{"compound": "hexagonal In2SeS", "space_group": "P6_3mc", "system": "2D sheet, 2-layer", "method": "PBEsol+D3(BJ)", "theoretical direct band gap [eV]": 1.173}
{"compound": "HfTa2C3", "space_group": "I4/mmm", "system": "(001) surface, 13.5 Å film", "method": "PET-OMat-S (machine-learned potential)", "specific surface energy [J/m²]": 1.4}
{"compound": "hcp Rh(0001)", "space_group": "P6_3/mmc", "system": "4.4 Å thick film", "method": "PET-MAD-S 1.6 (machine-learned potential)", "specific surface energy [J/m²]": 2.4}
{"compound": "orthorhombic Ga3AlAs4", "space_group": "Amm2", "system": "P substitutional on As (P_As) (next to 4 Ga), sublattice concentration 1/16", "method": "PBE", "cell length a [angstrom]": 4.056, "b [angstrom]": 8.102, "cell parameter along the c axis [angstrom]": 11.44, "average bond length at the dopant site (4 nearest neighbors) [angstrom]": 2.414, "relative change in mean atomic volume [%]": -0.773}